Calculations on the reaction O-Co(iPr-amd)* + H2S → O-Co(SH)* + HiPr-amd (co-reactant's ligand exchange; following O-H* + Co(iPr-amd)2 → O-Co(iPr-amd)* + HiPr-amd; the grafted Co is bonded to one O and one OH of the surface; iPr-amd = N,N'-diisopropylacetamidinato) on α-cristobalite SiO₂(101) with 4.9 single Si-OH groups per nm² (slab model with a 1.63 nm² lateral cell) with transition-state theory on ωB97M-V//r²SCAN+rVV10 (remark: r2SCAN+rVV10 missed its lab check on barriers; the products lie above the transition state; the reference surface isn't in its lowest form; the reference surface relaxed to a lower form) yield a log₁₀ of the rate of crossing the barrier from the gas, per free site, in s⁻¹, at p = 1 Torr and T = 100 °C of 4.5, a log₁₀ of the rate of crossing the barrier from the gas, per free site, in s⁻¹, at p = 1 Torr and T = 200 °C of 3.9, a log₁₀ of the rate of crossing the barrier from the gas, per free site, in s⁻¹, at p = 1 Torr and T = 300 °C of 3.5, a log₁₀ of the rate of crossing the barrier from the gas, per free site, in s⁻¹, at p = 1 Torr and T = 400 °C of 3.2, a log10 k (s⁻¹) for barrier crossing from the adsorbed state, 100 °C of 9.7 and a log10 k (s⁻¹) for barrier crossing from the adsorbed state, 200 °C of 10.1.

With transition-state theory on RPBE//r²SCAN+rVV10, we obtain for the etch step (*Ge)2(*GeBr)GeBr + HCl(g) → (*Ge)2GeBrCl + *GeHBr (HCl breaking the Ge-Ge dimer bond) on Ge(100)-(2×1), with one Br on each dimer atom (1.28 nm² cell) (remark: r2SCAN+rVV10 missed its lab check on barriers) a base-10 logarithm of the reaction rate in s⁻¹ per unoccupied site, starting from the gaseous reactant at 1 Torr and 25 °C of -37.7, a base-10 logarithm of the reaction rate in s⁻¹ per unoccupied site, starting from the gaseous reactant at 1 Torr and 250 °C of -20.2 and a base-10 logarithm of the reaction rate in s⁻¹ per unoccupied site, starting from the gaseous reactant at 1 Torr and 600 °C of -10.8.